At the PBEsol on HSE06 geometries level, zirconium-site technetium (Tc(Zr)) in monoclinic zirconia (charge state +2, total spin 1/2, approximate point group C1) shows an integrated spin density summed over all O sites of 0.27 electrons, an integrated spin density summed over all Tc sites of 0.70 electrons and an integrated spin density summed over all Zr sites of 0.03 electrons. At the DD-PBE0 on HSE06 geometries level, silicon-site rhenium (Re(Si)) in alpha-quartz silica (charge state 0, total spin 1/2, approximate point group C2) shows an integrated spin density summed over all O sites of 0.23 electrons, an integrated spin density summed over all Re sites of 0.76 electrons and an integrated spin density summed over all Si sites of 0.02 electrons. At the PBEsol on HSE06 geometries level, yttrium-site zinc (Zn(Y)) in cubic yttrium oxide (charge state +1, S = 1, Y site with 6 O neighbors at 2.28 Å on average, approximate C2 symmetry) (remark: a lower, rearranged state exists) shows an integrated spin density summed over all O sites of 2.04 electrons, an integrated spin density summed over all Y sites of -0.04 electrons and an integrated spin density summed over all Zn sites of 0.01 electrons. According to PBEsol on HSE06 geometries, tin-site rhodium (Rh(Sn)) in rutile tin dioxide (space group P42/mnm) (charge state +1, spin S = 1, roughly D2h local symmetry) has an integrated spin density summed over all O sites of 1.03 electrons, an integrated spin density summed over all Rh sites of 0.97 electrons and an integrated spin density summed over all Sn sites of 0.00 electrons. At the r2SCAN on HSE06 geometries level, a pair made of silicon-site phosphorus and silicon-site phosphorus (P(Si)–P(Si)) in zircon (ZrSiO4) (net charge +1, electron spin 1/2, roughly Cs local symmetry) (remark: this charge is never the stable one) shows an integrated spin density summed over all O sites of 0.20 electrons, an integrated spin density summed over all P sites of 0.01 electrons, an integrated spin density summed over all Si sites of 0.02 electrons and an integrated spin density summed over all Zr sites of 0.77 electrons. According to DD-PBE0 on HSE06 geometries, a Tc-on-Zn substitution in wurtzite zinc oxide (space group P6_3mc, No. 186) (charge q = +3, electron spin 1, symmetry ≈ C_3v) has an integrated spin density summed over all O sites of 0.42 electrons, an integrated spin density summed over all Tc sites of 1.52 electrons and an integrated spin density summed over all Zn sites of 0.06 electrons.